{"formula": "monoclinic Be2Cd2Zn3S7", "sg": "Cm", "case": "neutral beryllium vacancy (V_Be) (site 1 of 2), 42 atoms per supercell, pure elements as reference", "xc": "r2SCAN+D3(BJ)", "defect formation energy [eV]": 4.8}
{"formula": "tetragonal Ca2Pt4CuGe3", "sg": "P-4m2", "case": "neutral platinum vacancy (V_Pt) (site 2 of 3), 30 atoms per supercell, pure elements as reference", "xc": "BEEF-vdW", "remark": "doubtful: it includes the strain energy of another functional's geometry", "defect formation energy [eV]": 0.8}
{"formula": "rhombohedral InGa4Al2P7", "sg": "R3m", "case": "neutral phosphorus vacancy (V_P) (site 1 of 7), 42 atoms per supercell, pure elements as reference", "xc": "r2SCAN+D4", "remark": "doubtful: it includes the strain energy of another functional's geometry", "defect formation energy [eV]": 3.7}
{"formula": "MgLa2YO", "sg": "P4/mmm", "case": "neutral Y-on-Mg antisite, 40-atom cell, from the pure elements", "xc": "DFT (PBEsol)", "defect formation energy [eV]": 0.4}
{"formula": "Ca2CdI6", "sg": "P-31m", "case": "neutral I vacancy, 27-atom cell, from the pure elements", "xc": "MACE-MPA-0+D3(BJ) (machine-learned potential)", "defect formation energy [eV]": 2.5}
{"formula": "tetragonal Al2S2Se", "sg": "I41md", "case": "neutral aluminum vacancy (V_Al), 40 atoms per supercell, pure elements as reference", "xc": "HSE06 hybrid DFT", "defect formation energy [eV]": 4.8}
{"formula": "monoclinic Ga2AlPAs2", "sg": "C2", "case": "neutral gallium self-interstitial (Ga_i), 48 atoms per supercell, pure elements as reference", "xc": "PBEsol+D3(BJ)", "remark": "doubtful: it includes the strain energy of another functional's geometry", "defect formation energy [eV]": 2.4}
{"formula": "orthorhombic CaLa2Zn", "sg": "Immm", "case": "neutral calcium vacancy (V_Ca), 36 atoms per supercell, pure elements as reference", "xc": "HSE06 hybrid DFT", "remark": "doubtful: it includes the strain energy of another functional's geometry", "defect formation energy [eV]": 1.1}